Simulation summary

| Formula | Symmetry | Case | Theory | Remark | Result |
|---|---|---|---|---|---|
| In in place of one Rh atom in the top plane of the Rh(100) surface | - | - | rev-vdW-DF2 | this method missed its lab check on pure metals | substitution energy (In taken from gaseous InH3 minus 3/2 H2, Rh returned to solid Rh) -3.84 eV; segregation energy (from the like site 3.7 Å deep, negative if this site is favored) -1.60 eV |
| orthorhombic Hf₀.₅Zr₀.₅O₂(100) slab supported on non-crystalline SiO₂ | - | Zr atom (bonded to 7 O at 2.03 to 2.50 Å; 3.0 Å from the defect's centre; 3.6 Å into the orthorhombic Hf0.5Zr0.5O2 from the interface) at interstitial H (charge +1; 4.0 Å into the orthorhombic Hf0.5Zr0.5O2 from the interface) in a stack | HSE06 | one small model of the interface; the alloy is an ordered stand-in | intrinsic-atomic-orbital (IAO) charge of Zr (ground state) 1.61 e |
| 4H-SiC | P63mc | O on C's site next to O on C's site, in its lowest form at each charge | HSE06 | not checked against measurements | transition level above valence band (+2/0) 2.36 eV; pressure coefficient of the transition level's height above the valence band (+2/0) 5 meV/GPa; pressure coefficient of the transition level's depth below the conduction band (+2/0) -3 meV/GPa |
| an isolated pair of neutral B and Tl atoms | - | lowest electronic state found, relative to the separate atoms | scalar-relativistic LDA | not checked against measurements | interaction energy (0.5 Å apart) 670.7 eV; interaction energy (0.6 Å apart) 385.8 eV; interaction energy (0.7 Å apart) 225.5 eV |
| water-solvated [ZrCl(OH)₃(H₂O)₂] complex | - | distorted octahedral, S = 0 | ωB97M-V/SMD//B3LYP-D4 with no outer waters | - | HOMO energy -10.318 eV; LUMO energy (may be a diffuse state) 0.523 eV; continuum solvation energy -172.1 kJ/mol; dipole moment 14.02 D |
| H-terminated Si(100)-(2×1), one H per surface dimer atom | - | tricarbonyl(1,3-cyclohexadiene)ruthenium adsorbed, 1.18 nm² of surface per supercell | r2SCAN+rVV10 | - | shortest distance from the molecule's H to the surface's H 2.16 Å |
| CuAu-I ordered InGaAs₂ | - | H–Si complex (Hᵢ–Si_Ga), In and Ga in alternate (001) planes (the real alloy is mostly random), charge 0, Cs symmetry, atom: the defect's H, with 1 Si as neighbours | r²SCAN | - | single-atom (Einstein) wavenumber (stiffest axis, with all other atoms held) 1918 cm-1; single-atom (Einstein) wavenumber (middle axis, with all other atoms held) 893 cm-1; single-atom (Einstein) wavenumber (softest axis, with all other atoms held) 810 cm-1 |
| the reaction Ru(C2H5)Cp(CO)2* → Ru(CH3CH)Cp(CO)2* + H* on Ru(0001) precovered with 1.3 (Cp) per nm² | - | 1.59 nm² cell | harmonic transition-state theory on RPBE//rev-vdW-DF2 | may be too fast, as any rise to the separated fragments isn't counted | log10 of the forward rate constant in s⁻¹ (200 °C) 8.8; log10 of the forward rate constant in s⁻¹ (300 °C) 9.5; log10 of the forward rate constant in s⁻¹ (400 °C) 10.0; log10 of the reaction probability per collision from the gas (300 °C, if the layer doesn't block it) -7.9 |
| an isolated pair of neutral Pd and Ba atoms | - | lowest electronic state found, positive if the Ba end is positive | scalar-relativistic r2SCAN | - | dipole moment (1.4 Å apart) 5.91 D; dipole moment (1.5 Å apart) 5.94 D; dipole moment (1.6 Å apart) 5.87 D; dipole moment (1.8 Å apart) 5.66 D; dipole moment (2 Å apart) 5.60 D; dipole moment (2.2 Å apart) 5.69 D |
| polar Pca2₁ phase of HfO₂ with 6.25 cat.% In and compensating vacancies on 1.56% of O sites | - | film orientation (111), +2% biaxial strain, Hf₃₀In₂O₆₃ simulation cell, one quasi-random structure | r²SCAN | not checked against measurements | mean static permittivity (at fixed strain) 24.2; static permittivity normal to the film (at fixed strain) 22.0; mean optical permittivity 4.66; static permittivity along the long axis a (at fixed strain) 20.1; static permittivity along b (at fixed strain) 26.1; static permittivity along the polar axis c (at fixed strain) 26.4 |
| the reaction CH3CHCHC(CH3)O* → CH3CCHC(CH3)O* + H* on Al/Ni-terminated NiAl(110) | - | - | optB88-vdW//rev-vdW-DF2 | the same calculation in rev-vdW-DF2 missed its lab check | activation barrier from the adsorbed reactant 0.90 eV; energy of the transition state relative to the gas-phase reactant -0.44 eV |
| polar o-HfO₂ co-doped with cation-site Gd (6.25%) and anion-site F (3.12%) | - | zero stress, one Hf₃₀Gd₂O₆₂F₂ special quasirandom structure (SQS) | LDA | - | mean static permittivity (at fixed strain) 20.9; static permittivity along the long axis a (at fixed strain) 18.6; static permittivity along b (at fixed strain) 22.9; static permittivity along the polar axis c (at fixed strain) 21.2 |
| V-doped 2H-MoSe₂ (P63/mmc, 12.5% of Mo sites substituted, 2.0×10²¹ cm⁻³) | - | layered crystal in bulk form, neutral dopant superlattice, r2SCAN+rVV10 cell parameters of the undoped host, SOC excluded | LAK on r2SCAN+rVV10 geometries | not checked against measurements | shift on doping of the lowest level into which the valence band edge splits (minority spin) -0.578 eV; spectral weight of the lowest level into which the valence band edge splits (minority spin) 15 %; shift on doping of the second-lowest level into which the valence band edge splits (minority spin) 0.310 eV; spectral weight of the second-lowest level into which the valence band edge splits (minority spin) 84 % |
| WN | Pm-3m | Co on W's site, rich limits set by the pure elements or spontaneous vacancies, ignoring other compounds | PBEsol on r2SCAN geometries | not checked against measurements | solution energy (W-rich, Co from bulk Co) 2.23 eV; solution energy (N-rich, Co from bulk Co) 1.14 eV |
| two-atom system of uncharged Sr and Ba in free space | - | lowest-lying state found, measured from the free-atom dissociation limit | scalar-relativistic r2SCAN | not checked against measurements | interaction energy (0.8 Å apart) 623.2 eV; interaction energy (0.9 Å apart) 404.0 eV; interaction energy (1 Å apart) 273.8 eV; interaction energy (1.1 Å apart) 190.3 eV; interaction energy (1.2 Å apart) 133.9 eV; interaction energy (1.3 Å apart) 95.15 eV |
| aqueous cleavage of the Si-O bond of Si(OH)2-O in the ring Si(OH)2O(Si(OH)2O) (a cluster model of strained SiO2) by water (helped by H3PO4) | - | microsolvated by 3 extra waters, 1 mol/L etchant, associative route | r2SCAN-D4/SMD//B3LYP-D4 | this method missed its lab check; the change with temperature is unreliable | log10 of the Eyring rate per bond in s⁻¹ (80 °C, 1 mol/L of etchant) 8.0; log10 of the Eyring rate per bond in s⁻¹ (160 °C, 1 mol/L of etchant) 6.7 |
| gaseous Hf(NMe2)(OiPr) | - | name: (dimethylamido)(isopropoxo)hafnium | ωB97M-V//ωB97X-D3(BJ) | not checked against measurements | adiabatic ionization energy 5.93 eV |
| 5-layer-thick MoS₂ nanosheet stacked in the order AbA, BaB, AbA, BaB, AbA | - | stacking listed bottom to top, anions in uppercase | HSE06 on r2SCAN+rVV10 geometries | not checked against measurements | calculated band gap 1.55 eV |
| bare Cu(111) | - | surface Cu atom (bonded to 9 Cu, and to N of the adsorbate; 0.2 Å above the adsorbate-free surface's top heavy atom; one of 2 alike) beside the adsorbed product of the step Ti(NMe2)4 → Ti(NMe2)3* + NMe2*, coverage 1.14 per nm² | r2SCAN+rVV10 | the product may have lower forms | shortest bond length Cu-Cu 2.52 Å; longest bond length Cu-Cu 2.63 Å; bond length Cu-N (to the adsorbate) 2.02 Å |
| clean (001) surface of C54-type TiSi₂ | - | reaction HfCp(NMe2)3 → Hf(C5H5)(NMe2)2* + NMe2* (HfCp(NMe2)3 = (cyclopentadienyl)tris(dimethylamido)hafnium), 1.57 nm² of surface per supercell | rev-vdW-DF2//r2SCAN+rVV10 | r2SCAN+rVV10 missed its lab check on barriers; a higher saddle may lie on the way; other bonds change too; the adsorbed molecule has a nearly broken bond; the slab has a lower form | activation barrier (from the adsorbed state) 0.00 eV |
| amorphous hydrogenated silicon with 10 at.% hydrogen content (simulated as H₁₂Si₁₀₈) | - | reaction Si-H + H2 → Si-H + H2 of one molecule with one Si-H bond, at one 1.5 Å bond picked as typical, with the attacked Si bonded to H at 1.50, Si at 2.38, Si at 2.39 and Si at 2.41 Å, and the leaving H to 1 Si, in the product | r2SCAN+rVV10 | a learned potential made the glass | distance from the attacked Si to the molecule's attacking H 1.50 Å |
| wurtzite GaN with 8.33% Mg and 8.33% Ti on the cation sublattice | - | film orientation (0001), -2% biaxial strain, Ga₄₀Mg₄Ti₄N₄₈ simulation cell, one quasi-random structure | r2SCAN+rVV10 | the same calculation in HSE06 missed its lab check | calculated band gap (counting any defect levels) 1.98 eV |
| polar orthorhombic (Pca21) ZrO2 with Y on 12.5% of the cation sites and Nb on 12.5% of the cation sites | - | stress-free, one quasi-random Zr24Y4Nb4O64 cell, uniform polarization reversal through the tetragonal structure | PBEsol | the same calculation in r2SCAN+rVV10 missed its lab check; real films switch at far lower fields | intrinsic coercive field from the path's steepest slope (forward) 7.2 MV/cm; intrinsic coercive field from the path's steepest slope (backward) 8.0 MV/cm |
| amorphous InGaZnO4 of low density (4.75 g/cm³) | - | O atom (neighbours Ga at 1.81 Å (which has 4 O), Zn at 2.03 Å (4 O), In at 2.12 Å (4 O); 3.02 Å from the defect) at an O vacancy holding one H (charge +1; as H on metal; the missing O was bonded to 1 In and 2 Ga; nearest metals In at 2.0 Å, Ga at 2.7 Å, Ga at 2.9 Å, Zn at 3.2 Å and Zn at 3.3 Å) | r2SCAN ΔSCF | not checked against measurements; a learned potential made the glass; includes a lasting rearrangement of the glass; without the cell's charged background, about 0.2 eV higher per unit of positive charge | core-level O 1s binding-energy shift (relative to its element's mean in the defect-free film) -0.29 eV |
| bare tungsten(110) | - | reaction SiH2(NEt2)2 → SiH2(NEt2)* + NEt2* (SiH2(NEt2)2 = bis(diethylamino)silane), in-plane cell area 1.13 nm², pressure of the gas 10 Pa | transition-state theory on r2SCAN+rVV10 | this method missed its lab check on sticking probabilities; crowded by its periodic images; with estimated vibrations | log10 of the prefactor of the reaction from the adsorbed state in s⁻¹ (250 °C) 14.1; log10 of the rate constant of the reaction from the adsorbed state in s⁻¹ (250 °C) 10.5 |
| second transition state in the aqueous cleavage of the Zn-O bond of Zn(OH)(H2O)2-OZn(OH)(H2O)2 (a cluster model of an oxide of In, Ga, Zn or Sn, such as IGZO or ITO) by HBr | - | 3 further explicit waters, etchant at 1 mol/L, its parts already together, a path on which the metal first binds the new group; at this point: Zn-O forms and Zn-O breaks | ωB97M-V/SMD//B3LYP-D4 | - | Zn-O Wiberg bond order (bond to the leaving group) 0.05; intrinsic atomic orbital charge on the central Zn 1.50 e; intrinsic atomic orbital charge on the leaving O -1.10 e; Zn-O Wiberg bond order (forming bond) 0.12 |
| amorphous SiO2 with 4.1 Si-CH3 per nm² | - | surface Si atom (bonded to 2 O and C; 1.8 Å below the adsorbate-free surface's top heavy atom) beside reacted atomic H (turned into CH4 (with CH3 from the slab, with no bond to the surface)), coverage 0.69 per nm² | r2SCAN+rVV10 | one small patch, and a learned potential made the glass; other products may be lower | shortest bond length Si-O 1.64 Å; longest bond length Si-O 1.65 Å; bond length Si-C 1.85 Å |
| bare Mo(110) | - | N atom (in C6H18N3Ti; bonded to 2 C and Ti) of the adsorbed product of the step Ti(NMe2)4 → Ti(NMe2)3* + NMe2*, coverage 0.89 per nm² | r2SCAN+rVV10 | the product may have lower forms | shortest bond length N-C 1.44 Å; longest bond length N-C 1.45 Å; bond length N-Ti 1.91 Å; height above the adsorbate-free surface's top heavy atom 3.7 Å |
| conversion of the SiI₂OC(CH₃)(CHC(CH₃)(O)) adsorbate to acetylacetonate and SiI₂ adspecies at the Si-terminated (011) face of PtSi (Miller indices for a unit cell with b < a < c) | - | acac: acetylacetonate | r2SCAN+rVV10//rev-vdW-DF2 | not checked against measurements | reaction energy (each species adsorbed separately) 0.88 eV |
| Si(001)/SiO₂ interface, model 2 | - | Si dangling bond (backed by three Si, a centre of the Pb family) near the interface, interface 2, 1.3 Å on the Si side, Fermi level at the Si valence-band top, referenced to H₂ molecules | HSE06 | one site in one model; not checked against measurements | formation energy from the H-passivated site (charge +1) 1.32 eV; formation energy from the H-passivated site (charge 0) 1.13 eV; formation energy from the H-passivated site (charge -1) 1.86 eV |
| amorphous InGaZnO_x (In/Ga/Zn molar ratio 2/1/1) | - | In atom (neighbours O at 2.04, 2.07, 2.07 and 2.12 Å; nearest metal Zn at 3.23 Å; 2.21 Å from the defect) at an O vacancy (charge +2; the missing O was bonded to 3 In and 1 Zn; nearest metals In at 2.2 Å, In at 2.6 Å, Zn at 2.7 Å, In at 2.7 Å and In at 3.3 Å) | LAK ΔSCF on r2SCAN geometries | not checked against measurements; a learned potential made the glass; includes a lasting rearrangement of the glass; without the cell's charged background, about 0.2 eV higher per unit of positive charge | core-level In 3d binding-energy shift (relative to its element's mean in the defect-free film) 0.54 eV |
| amorphous HfO₂ film with Ti₃AlC(001) top and bottom electrodes | - | O atom (bonded to 1 Al at 1.85 Å and 3 Hf at 2.04 to 2.76 Å; 1.8 Å into the amorphous HfO2 from the electrode's outer plane) in a stack | PBEsol ΔSCF on r2SCAN geometries | atoms' shifts narrowly missed their lab check; one small model of the interface; the stack's own moments are left out; the shift's zero is unsure by a few tenths of an eV | core-level O 1s binding-energy shift (relative to the mean line 3 to 5.5 Å from the metal in the amorphous HfO2) -0.52 eV; initial-state part of the O 1s shift (relative to the mean line 3 to 5.5 Å from the metal in the amorphous HfO2) -0.15 eV; final-state (screening) part of the O 1s shift (relative to the mean line 3 to 5.5 Å from the metal in the amorphous HfO2) -0.37 eV |